DFT results

We ran HISS on Sr on Hf's site in monoclinic HfO2 in P21/c (net spin 0 μB at charge 0 and 1 μB at charge -1, in a metastable form at charge -1) (remark: one charge is never the lowest (negative U); this method missed its lab check) and found that its (0/−) thermodynamic transition level above the valence band edge is 2.25 eV and its (0/−) thermodynamic transition level below the conduction band edge is 4.32 eV.